Calculations on Ni<sub>2</sub>Tl<sub>2</sub>Ga (space group P-3m1) with r2SCAN meta-GGA yield a density of 10.07 g/cm³, a cohesive energy of 3.21 eV/atom and a states at Fermi level of 0.499 per eV per atom. When USiSe (tetragonal, P4/nmm) is measured, the density is 8.98 g/cm³ (X-ray density). With r2SCAN meta-GGA, we obtain for USiSe (space group I4/mmm) a density of 8.79 g/cm³, an energy above competing phases of 83 meV/atom, a cohesive energy of 5.22 eV/atom and a states at Fermi level of 0.71 per eV per atom. With r²SCAN+rVV10, we obtain for RbY<sub>3</sub>Hf<sub>2</sub>O<sub>9</sub> (space group P2<sub>1</sub>) a density of 6.74 g/cm³, an energy above competing phases of 41 meV/atom and a cohesive energy of 7.18 eV/atom. With rev-vdW-DF2, we obtain for CuSb4I11Br8Cl24 (space group P-1) a density of 3.58 g/cm³ and an energy above competing phases of 44 meV/atom. Calculations on CuCd<sub>2</sub>GaS<sub>4</sub> (space group I-42m) with r2SCAN meta-GGA yield a density of 4.64 g/cm³, an energy above competing phases of 26 meV/atom and a cohesive energy of 3.31 eV/atom. Calculations on Hf<sub>5</sub>Au<sub>4</sub> (space group I4/mmm) with r2SCAN meta-GGA yield a density of 15.75 g/cm³, an energy above competing phases of 61 meV/atom, a cohesive energy of 5.54 eV/atom and a states at Fermi level of 0.63 per eV per atom. Calculations on SrTi<sub>2</sub>RuSb (space group P4/nmm) with r2SCAN meta-GGA yield a density of 6.02 g/cm³, an energy above competing phases of 150 meV/atom, a cohesive energy of 4.72 eV/atom and a states at Fermi level of 0.26 per eV per atom. With r2SCAN meta-GGA, we obtain for Sr<sub>2</sub>TiGeO<sub>6</sub> (space group P4/mmm) a density of 5.67 g/cm³ and a cohesive energy of 5.88 eV/atom. With r²SCAN+rVV10, we obtain for AgBa₂Li₂AsTe₂ (space group P6₃/mmc) a density of 5.14 g/cm³, an energy above competing phases of 27 meV/atom and a cohesive energy of 3.68 eV/atom. Calculations on Mg<sub>5</sub>NiO<sub>6</sub> (space group Amm2) with r²SCAN+U yield a density of 3.48 g/cm³ and an energy above competing phases of 94 meV/atom. Calculations on LiSrCaAlO<sub>4</sub> (space group P2<sub>1</sub>) with r²SCAN+rVV10 yield a density of 3.62 g/cm³, an energy above competing phases of 72 meV/atom and a cohesive energy of 5.64 eV/atom. Calculations on Cd3SiAs2S2 (space group P-4m2) with r2SCAN meta-GGA yield a density of 4.87 g/cm³, an energy above competing phases of 62 meV/atom and a cohesive energy of 2.89 eV/atom. Calculations on InHf<sub>2</sub>ZrS<sub>6</sub> (space group P-31m) with r²SCAN+rVV10 yield a density of 4.84 g/cm³, an energy above competing phases of 48 meV/atom, a cohesive energy of 5.62 eV/atom and a states at Fermi level of 0.31 per eV per atom. With r2SCAN meta-GGA, we obtain for ZrO (space group Pm-3m) a density of 6.28 g/cm³, a cohesive energy of 6.94 eV/atom and a states at Fermi level of 0.779 per eV per atom. Calculations on Si<sub>8</sub>O<sub>17</sub> (space group Cmm2) with r2SCAN meta-GGA yield a density of 1.83 g/cm³, an energy above competing phases of 38 meV/atom and a cohesive energy of 6.29 eV/atom. With r²SCAN+D4, we obtain for Bi<sub>3</sub>MoO<sub>6</sub>Cl<sub>3</sub> (space group P2<sub>1</sub>/m) a density of 6.84 g/cm³ and an energy above competing phases of 43 meV/atom. Calculations on Sc3HfC3 (space group Pm-3m) with r²SCAN+rVV10 yield a density of 5.85 g/cm³, an energy above competing phases of 76 meV/atom, a cohesive energy of 6.77 eV/atom and a states at Fermi level of 0.37 per eV per atom. Calculations on Rb<sub>2</sub>SnSi<sub>3</sub>O<sub>9</sub> (space group P6<sub>3</sub>/m) with r2SCAN meta-GGA yield a density of 4.02 g/cm³, an energy above competing phases of -50 meV/atom and a cohesive energy of 5.64 eV/atom. Calculations on Sr2Ca7(O2)(OH)16 (space group C2/m) with r2SCAN meta-GGA yield a density of 2.54 g/cm³, an energy above competing phases of 25 meV/atom and a cohesive energy of 4.47 eV/atom. When BiSeI (Pnma) is measured, the density is 7.16 g/cm³ (298 K, X-ray). Calculations on BiSeI (space group P321) with rev-vdW-DF2 yield a density of 6.29 g/cm³ and an energy above competing phases of 21 meV/atom. Calculations on BaAg2TiS4 (space group I222) with r²SCAN+rVV10 yield a density of 4.65 g/cm³, an energy above competing phases of 18 meV/atom and a cohesive energy of 4.48 eV/atom. Calculations on ScGe<sub>2</sub> (space group Cmcm) with DFT (PBEsol) yield a density of 5.92 g/cm³ and a states at Fermi level of 0.37 per eV per atom. With r2SCAN meta-GGA, we obtain for Ta2OsAu (space group P4/nmm) a density of 18.39 g/cm³, a cohesive energy of 7.09 eV/atom and a states at Fermi level of 0.652 per eV per atom. Calculations on Li<sub>2</sub>MnFeO<sub>4</sub> (space group Imma) with r²SCAN+U yield a density of 4.28 g/cm³ and an energy above competing phases of 43 meV/atom.